{"compound": "intermetallic TaMnPt2Sn2", "space_group": "I-42d", "method": "PBE", "density [g/cm³]": 11.63, "energy above competing phases [meV/atom]": 71, "cohesive energy [eV/atom]": 5.30, "states at Fermi level [per eV per atom]": 0.30}
{"compound": "CoPO4", "space_group": "Cc", "method": "r2SCAN+U", "swelling on filling with Li [%]": -9.6, "mean voltage on filling with Li [V]": 4.60, "mean binding energy of Li in the voids [eV per atom]": 4.60, "energy above rivals once filled with Li [meV per atom]": 6, "mean voltage of filling it with Li [V]": 4.60}
{"compound": "LaAs2", "space_group": "P-1", "method": "the RPA on formation and cohesion (on PBEsol's orbitals)", "remark": "from grey As", "formation energy by the RPA [eV per atom]": -1.10}
{"compound": "Cr3VO8 (chromium vanadium oxide)", "space_group": "Immm", "method": "r2SCAN", "volume [Å³ per atom]": 9.5}
{"compound": "1T'''-MoS2", "method": "HSE06", "calculated least direct gap [eV]": 1.00}
{"compound": "LiY2CuTe4 (lithium yttrium copper telluride)", "space_group": "P3m1", "method": "r2SCAN+rVV10", "energy of formation [eV per atom]": -1.27}
{"compound": "MgMn19O20 (magnesium manganese oxide)", "space_group": "I-4", "method": "r2SCAN+U", "calculated band gap [eV]": 1.06}
{"compound": "Na2GeP2", "space_group": "Ibam", "method": "r2SCAN", "electronic permittivity by r2SCAN": 6.61}
{"compound": "Mg4ZnO5 (magnesium zinc oxide)", "space_group": "C2/m", "method": "r2SCAN", "volume [Å³ per atom]": 9.4}
{"compound": "KAuO2 (potassium gold oxide)", "space_group": "Immm", "method": "r2SCAN+rVV10", "density [g/cm³]": 6.16, "cohesive energy [eV/atom]": 3.51, "experimental value": "KAuO2 (Pmmm): density = 7.06 g/cm³ (X-ray powder diffraction)"}
{"compound": "Sc3OsC4 (scandium osmium carbide)", "space_group": "Immm", "method": "r2SCAN", "energy of formation [eV per atom]": -0.55}
{"compound": "Sr2Ca3N6 (strontium calcium nitride)", "space_group": "C2/m", "method": "r2SCAN", "density [g/cm³]": 3.15, "energy above competing phases [meV/atom]": 87, "cohesive energy [eV/atom]": 4.19, "states at Fermi level [per eV per atom]": 0.33}
{"compound": "Cs2NaUCl6 (cesium sodium uranium chloride)", "space_group": "Fm-3m", "method": "r2SCAN+rVV10", "remark": "the magnetic order is undecided", "net moment [μB per atom]": 0.30}
{"compound": "AcB6 (actinium boride)", "space_group": "Pm-3m", "system": "no spin", "method": "PBE", "energy of formation [eV per atom]": -0.54}
{"compound": "intermetallic GdMg4Tl3", "space_group": "P4/mmm", "method": "r2SCAN", "calculated band gap [eV]": 0.00}
{"compound": "Cs2Al2As2O7", "space_group": "P-3m1", "method": "r2SCAN", "volume [Å³ per atom]": 16.8}